Compound  Symmetry  Functional  Result
Rb4Pb9  I4mm  GGA-PBE  calculated energy gap 0.96 eV
antimony sesquioxide  P4_2/m  GGA-PBE  energy above the lowest-energy combination of other phases 134 meV/atom